DFT-r2SCAN predicts that interstitial O in amorphous Ga-Zn oxide (Ga:Zn = 1:2) (charge -2, as an oxide ion, with O bonded to Ga at 1.84 Å, Zn at 1.87 Å, Zn at 1.97 Å) (remark: a learned potential made the glass) has a harmonic frequency of the defect's highest localized mode with the host clamped of 620 cm-1 and a Bader charge q_Bader of that O of -1.25 e.
HSE06+rVV10 on r2SCAN+rVV10 geometries gives Sc single atom on defective free-standing 1H-WSe2 monolayer with one missing W atom (remark: not checked against measurements; a trap on the path costs more to leave; from below, a trap on the path costs more to leave; leaving the opening costs more; this method shows no barrier at that structure) a through-sheet diffusion barrier from above, starting at the landing site of -0.06 eV and a bottom-to-top penetration barrier (Eb) from the as-landed adsorbed state of -0.06 eV.